Task: estimate the r2SCAN+rVV10 result for Nb2O3(SeO3)2 [R32] (no spin).
Answer: V/N 14.3 Å³ per atom

Q: What does r2SCAN+U give for Sc2GaTiO6 [R3, #146]?
A: The V/N is 10.9 Å³ per atom.

Q: What does r2SCAN+rVV10 give for LiBaNbTe4 [I-4]?
A: The shear modulus G is 9 GPa and the Young's modulus of elasticity is 24 GPa.

Task: estimate the DFT (PBEsol) result for a UOs3B(111) slab [Pm-3m, #221].
Answer: E_vac − E_F 4.58 eV

Task: estimate the r2SCAN meta-GGA result for MgTi3B [Pm-3m, #221].
Answer: E_f -0.15 eV atom⁻¹

Task: estimate the HSEsol result for Th3SbAs3 [P2_13, #198].
Answer: net spin moment 0.00 μB per atom

Task: estimate the r2SCAN+rVV10 result for ordered Tl4Ba0.5Ca0.5Te3 [I4/m, #87].
Answer: shear modulus G 15.1 GPa and Young's modulus of elasticity 38 GPa

Task: estimate the r2SCAN+U result for FeF3 [Pm-3m, #221].
Answer: highest magnetic moment on any atom 4.08 Bohr magnetons, saturation magnetic polarisation J_s 0.00 T and min(E_non-FM) − E_FM -175.4 meV per magnetic atom
In experiments on FeF3 (R-3c), the saturation magnetisation is 0.004 T (300 K, weak ferromagnetic moment). In experiments on FeF3 (pyrochlore, Fd-3m), the ordered moment is 3.32 μB (for Fe, neutron diffraction).

Task: estimate the r2SCAN meta-GGA result for MnBe [P4/mmm, #123] (NM calculation).
Answer: mass density 5.70 g/cm^3, energy of cohesion 3.26 eV atom⁻¹ and DOS(E_F) 1.027 per eV per atom

Q: What does SCAN give for LaMnGa3 [Pm-3m, #221]?
A: The mass density is 6.66 g/cm^3 and the DOS(E_F) is 0.30 per eV per atom.

Q: What does r2SCAN linear response, Monte Carlo give for La3Cu2O7 [Cmcm, #63]?
A: The T_N (linear response) is 467 K.

Q: What does r2SCAN meta-GGA give for YCoC [P4_2/mmc, #131]?
A: The E_f is -0.37 eV atom⁻¹.

Task: estimate the r2SCAN meta-GGA result for LiCaNdF6 [P3, #143].
Answer: shear modulus G 40 GPa and Young's modulus of elasticity 102 GPa

Q: What does derived from r2SCAN and from the RPA on formation and cohesion (on r2SCAN's orbitals) give for CrTaO4F3 [Cc, #9]?
A: The unsigned error in the DFT E_form relative to RPA is 0.19 eV atom⁻¹.

Q: What does r2SCAN+rVV10 give for Cu2NiWS5 [P2_1/m, #11]?
A: The mass density is 5.99 g/cm^3, the energy relative to competing phases is 48 meV/atom, the energy of cohesion is 4.61 eV atom⁻¹ and the DOS(E_F) is 0.22 per eV per atom.

Q: What does r2SCAN+U+rVV10 give for Co2B6O9F3(NO3) [P1, #1]?
A: The shear modulus G is 39 GPa and the Young's modulus of elasticity is 96 GPa.